Calculated properties

H at V_O in a-InGaSnZnO (In:Ga:Sn:Zn = 2:1:1:2 at.) was studied in HISS (remark: a learned potential made the glass; not checked against measurements), where its standard deviation over sites of the reaction energy per H of filling the vacancy from H2 gas (charge 0 when empty and +1 when filled, Fermi level at the conduction band minimum) equals 0.35 eV and its standard deviation over sites of the reaction energy per H of filling the vacancy from H2 gas (charge +2 when empty and +1 when filled, Fermi level at the conduction band minimum) equals 0.60 eV.